With r2SCAN+rVV10, we obtain for La4As2TeSe (P2/m) a reflectance (450 nm) of 27 %, a reflectance (550 nm) of 27 %, a reflectance (633 nm) of 19 % and a reflectance (650 nm) of 18 %.